Task: estimate the PBEsol ΔSCF on r2SCAN+rVV10 geometries result for a surface Si atom (bonded to 3 Si, and to F of the adsorbate; 0.5 Å below the adsorbate-free surface's top heavy atom) beside intact adsorbed SiMe3F on clean Si(100)-p(2×2) surface with asymmetric dimers (coverage 0.85 per nm²) (remark: its lab check passed, but had no case like this; at best metastable, as a reacted form is lower).
Answer: core-level Si 2p3/2 binding energy (from the vacuum level of the adsorbate-free surface, calibrated to one measured line) 105.30 eV and core-level Si 2p3/2 binding-energy shift (relative to the substrate's own line) 0.96 eV